Computed values

initially clean Mo(100) with 2.5 F atoms added per nm², recoil ejection of MoF from the surface, single trajectory, E_recoil = 7.908 eV, whole-group kick of MoF (shared ligands counted) outward along the surface normal, 9 Mo-Mo + 1 F-Mo anchoring bonds, Mo depth 1.67 Å below the highest atom, 0.79 nm² cell at 0 K by r2SCAN molecular dynamics => net restoring force F acting on the recoiling MoF at 167.4 fs 0.72 eV/Å, net restoring force F acting on the recoiling MoF at 216.43 fs 0.34 eV/Å